We ran GGA-PBEsol on a (1 1 0) slab of half-Heusler PtTiGe (6.3 Å thick film) and found that its mean distance to the closest neighbouring atom is 2.508 angstrom, its separation of the film's two opposite outermost atomic planes is 4.273 angstrom and its minimum interatomic distance is 2.467 angstrom.
We ran GGA-PBE on vanadium substituting for germanium in GeSnO4 (space group Cmmm, #65) (1 out of 4) and found that its net spin magnetic moment per cell is 1 Bohr magnetons and its maximum atom-resolved spin moment is 0.771 Bohr magnetons.
When the (100) surface of PbGeSSe (space group Pmn21) (8.0 Å film) is calculated with GGA-PBE, the electron affinity χ is 3.63 eV.
When a neutral O vacancy (site 2 of 4) in CdZn3O4 (space group P3m1) (32-atom cell, from the pure elements) is calculated with SevenNet-0 (machine-learned potential), the formation enthalpy is 4.27 eV.
When Ag substituting for Mg (site 3 of 3) in MgZnO2 (space group P3m1) (16.7% Ag) is calculated with GGA-PBE, the a is 3.300 angstrom, the c-axis lattice parameter is 16.00 angstrom, the avg. dopant–NN distance (4 neighbors) is 2.214 angstrom and the relative variation of the volume per atom is 2.372 %.
We ran GGA-PBE on CoHfSi (space group F-43m, #216) and found that its formation energy per atom is -0.55 eV/atom.
When a (11-20) slab of MoWTa (space group P3m1, #156) (11.3 Å thick film) is calculated with GGA-PBEsol, the WF is 4.73 eV.
We ran PBE+U+D3(BJ) on a (0001) slab of Cu3InO2 (space group R-3m, #166) (6.5 Å thick film) and found that its electron affinity χ is 3.48 eV.